* Sr2MgZn (R3m): r2SCAN+SOC average volume per atom 38.7 Å3/atom
* anti-CdI2-type ditungsten carbide: PET-MAD-S 1.6 (machine-learned potential) formation energy 0.02 eV/atom [lab value: formation enthalpy = -26.4 kJ/mol (298 K)]
* hexagonal VFeP (No. 194): DFT (LDA) formation energy -0.65 eV/atom
* trigonal Zr2PtS3Se3 (No. 156): HSE06+D3(BJ) wavenumber of the lowest-lying optical phonon at the Brillouin zone centre (negative if imaginary) 31.56 1/cm
* tetragonal Rb2LiIrCl6 (No. 87): PET-MAD-S 1.6 (machine-learned potential) (remark: doubtful) elastic stiffness constant C44 18.73 GPa, VRH Poisson's ratio 0.265, longitudinal sound speed in the polycrystalline material 3.521 km s⁻¹, transverse elastic wave velocity in the polycrystal 1.991 km s⁻¹, Debye temperature from elastic wave velocities 227.7 K
* Ta2Mo3 (R-3m): DFT-PBEsol compression modulus 254 GPa
* tetragonal WPd2Ag (No. 123), (001) plane strained biaxially by -0.75%: EAM (force field) wavenumber of the lowest-lying optical phonon at the Brillouin zone centre (negative if imaginary) 68.44 1/cm
* monoclinic AgSe (No. 12): HISS (remark: doubtful: it relaxed to a cell whose proportions differ from the given one's by over 8%) calculated bandgap 0.00 eV
* monoclinic HfTaNbC2 (No. 5): DFT-HSE06 N(E) within ~0.4 eV of EF 0.248 states/eV per atom, highest Γ-point phonon frequency of the simulation cell 720.7 1/cm
* monoclinic GaAlBiSb (No. 9), +4.5% [001]/[010] shear strain: DFT-HSE06 calculated bandgap 0.28 eV
* orthorhombic Cu2CdHfSe2Te2 (No. 42), (001) plane strained biaxially by -0.5%: HISS calculated min. direct gap 2.052 eV
* monoclinic CuSc2CrO6 (No. 12): DFT-PBEsol (remark: doubtful) compression modulus 127 GPa
* In6P3AsSb2 (P3m1), -1% uniaxial strain along [1-100]: DFT-PBEsol average volume per atom 28.7 Å3/atom
* monoclinic Li2CdSiSeSTe2 (No. 8): r2SCAN+D3(BJ) formation energy -0.82 eV/atom
* tetragonal trinickel silicide (No. 139): r2SCAN-L N(E) within ~0.2 eV of EF 0.648 states/eV per atom, mean carrier speed at the Fermi energy 3.616 10⁵ m/s, energy relative to the Pm-3m phase 42.70 meV atom⁻¹
* InAl4AsSb4 (R3m): DFT-HSE06 calculated bandgap 1.12 eV
* trigonal Ba2ZnF6 (No. 164), uniaxial strain ∥ [0001]: -0.75%: DFT-r2SCAN ε(0) 13.1
* tetragonal Sr2K2NiO2Te2 (No. 139): HISS (remark: not the ground state) net magnetic moment μ 0.22 μB per atom
* trigonal Cd3ZnS3Te (No. 156), +3% biaxial strain in (0001), no Poisson relaxation: DFT-PBEsol (remark: without LO-TO splitting) ω_max(Γ) 299 1/cm
* ScAl2Si (I4/mmm): DFT (LDA) calculated bandgap 0.00 eV
* tetragonal magnesium boron nitride (No. 123): DFT-PBEsol (remark: doubtful) lattice thermal conductivity in the c direction at 300 K 10.38 W/m·K
* monoclinic Sc3HfZr2Ni6 (No. 12), +2% biaxial strain in (001), no Poisson relaxation: HISS N(E) within ~0.4 eV of EF 0.488 states/eV per atom, strain energy Es 10.22 meV atom⁻¹, average in-plane normal stress (+ tensile, − compressive) 4.859 GPa
* CaMgSn (Pnma): vdW-DF-cx N(E) within ~0.4 eV of EF 0.180 states/eV per atom
* tetragonal ZrAuGe2 (No. 123): DFT (LDA) (remark: doubtful: the k-mesh, or the interpolation on it, may be too coarse) N(E) within ~0.2 eV of EF 0.405 states/eV per atom